Calculated properties

Compound, Space group, System, Theory, Remark, Result
monoclinic hafnium dioxide, P2_1/c, "defect pair of an Al atom occupying a Hf lattice site and a W atom occupying a Hf lattice site (Al_Hf–W_Hf), charge -1, spin 1, about C1 symmetry, nucleus: O with 1 W at 2.14 Å and 3 Hf at 2.15 to 2.26 Å, 2.14 Å from the atom with the most spin", r2SCAN on HSE06 geometries, -, ¹⁷O quadrupole coupling constant -1.85 MHz; N↑ − N↓ in the atom's Voronoi cell 0.069 electrons
otherwise bare Ge(001)-(2×1), -, "reaction SiH2Cl* → SiHCl* + H* (decomposition of an adsorbed fragment; the group's H moves to a surface Ge atom that is bonded to its site, and its Si atom bonds to a surface Ge atom that is bonded to its site) at neighbouring atoms of two dimers in one row (Ge-SiH2Cl and Ge-Cl), lateral cell area of 2.56 nm²", HSE06-D3(BJ)//r2SCAN+rVV10, "r2SCAN+rVV10 missed its lab check on barriers; a state with two lone dangling bonds may have a lower, spin-polarized form; the reference surface relaxed to a lower form", activation energy 0.77 eV